[r2SCAN+rVV10] Sn–Ge–S glass (11 at.% Sn, 50 at.% Ge and 39 at.% S) (remark: a learned potential made the glass): mass per unit volume = 4.304 g/cm3, Young's modulus = 45.5 GPa, average coordination number = 3.19, bond length averaged over all bonds = 2.455 Å, formation energy per atom (E_form) = -0.140 eV per atom
[r2SCAN] Ge–As–Te glass (18 at.% Ge, 42 at.% As and 40 at.% Te) (remark: a learned potential made the glass): static dielectric constant = 19.1
[r2SCAN] Si0.419N0.581:H glass (26 at.% H, 2.112 g/cc) (remark: a learned potential made the glass): static dielectric constant = 5.76
[a learned potential] amorphous Si42Mg38Ta20 oxide: density (d) = 3.873 g/cm3, number density n = 74.85 atoms/nm³, coordination number averaged over all cations = 4.645